{"formula": "a free-standing (001) film of 6 cation layers cut from polar orthorhombic (Pca21) HfO2", "case": "polar axis c, with 1 HCl taken up on each face per 26 Å² cell, faces named by its polarization as cut", "xc": "r2SCAN+rVV10", "remark": "not checked against measurements; the film left that phase as it relaxed, and what it became depends on the search", "average bond length d_avg of O coordinated to 4 metal atoms at the surface with negative polarization charge [Å]": 2.19, "average Bader charge of O bonded to 4 cations at the negative polar face [e]": -1.35, "mean length of the bonds from OH to its 2 coordinating metal ions at the negative polar termination [Å]": 2.13, "average QTAIM charge of OH with 2 cation neighbors at the surface with negative polarization charge [e]": -0.66}
{"formula": "freestanding ZrO₂ membrane with (010) faces and 6 cation layers, derived from the monoclinic P21/c polymorph", "case": "each face with 2 extra O in peroxide form per 27 Å² surface cell", "xc": "r2SCAN+rVV10", "remark": "not checked against measurements", "mean surface M–(μ_4-O) bond distance [Å]": 2.21, "mean net Bader charge of surface O coordinated to 4 metal atoms [e]": -1.35, "mean bond length of peroxide O bound to 2 cations (at the surface) [Å]": 2.17, "mean Bader charge of peroxide O bound to 2 cations (at the surface) [e]": -0.65}
{"formula": "freestanding Hf₀.₅Zr₀.₅O₂ membrane with (010) faces and 6 cation layers, derived from the monoclinic P21/c polymorph", "case": "alternating Hf/Zr planes, 2 extra O in peroxide form per face per 27 Å² cell", "xc": "r2SCAN+rVV10", "remark": "not checked against measurements", "mean surface M–(μ_4-O) bond distance [Å]": 2.20, "mean net Bader charge of surface O coordinated to 4 metal atoms [e]": -1.35, "mean bond length of peroxide O bound to 2 cations (at the surface) [Å]": 2.16, "mean Bader charge of peroxide O bound to 2 cations (at the surface) [e]": -0.65}